BaSrSc4S4Se4 in C222 was studied in r2SCAN meta-GGA (remark: doubtful: the cell and its end members may not have kept one structure), where its ΔE_mix vs. Cccm BaSc2S2Se2 and Cccm SrSc2S2Se2 equals 1.724 meV atom⁻¹.